First-principles data

Ge₂SSe (#26)
functional: rev-vdW-DF2
energy relative to the ordered Pmn21 structure: 0.128 meV per atom

W₂SSe₃ (#25)
functional: PET-OMat-S+D3(BJ) (machine-learned potential)
energy relative to the ordered Pmn21 structure: 0.973 meV per atom

GaInP₂ (#43)
functional: PW91
remark: doubtful: it includes the strain energy of another functional's geometry
energy relative to the ordered Pmn21 structure: -5.737 meV per atom

Sn₂SSe (#11)
functional: DFT-HSE06
remark: doubtful: it includes the strain energy of another functional's geometry
energy relative to the ordered Pmn21 structure: 0.953 meV per atom